First-principles data

crystal, space group, method, result
CuAlS2, R-3m, r2SCAN, highest phonon frequency at q = 0 for the cell used in the calculation 480.1 1/cm
Zn3InAlSeS5, "R3, rhombohedral", r2SCAN, highest phonon frequency at q = 0 for the cell used in the calculation 438.4 1/cm; energy relative to the composition-weighted average of Zn3InAlSe6 and Zn3InAlS6 in their R3 forms 1.499 meV/atom
Ru5Ge (ruthenium germanide), "P2/m, monoclinic", PET-OMat-S (machine-learned potential), highest phonon frequency at q = 0 for the cell used in the calculation 237.7 1/cm
InGa3PSb3, "Pmm2, orthorhombic", PBEsol, highest phonon frequency at q = 0 for the cell used in the calculation 323.2 1/cm
K2NiF4-type Rb2MnF4, -, PBEsol, highest phonon frequency at q = 0 for the cell used in the calculation 443.6 1/cm
CuScW2O8 (copper scandium tungsten oxide), "C2/c, monoclinic", SevenNet-0+D3(BJ) (machine-learned potential), highest phonon frequency at q = 0 for the cell used in the calculation 803.5 1/cm
HgTe (mercury telluride), "P42/mnm, tetragonal", PBEsol, highest phonon frequency at q = 0 for the cell used in the calculation 138.8 1/cm
Ni-In compound NiIn2, "Fm-3m, cubic", r2SCAN, highest phonon frequency at q = 0 for the cell used in the calculation 197.6 1/cm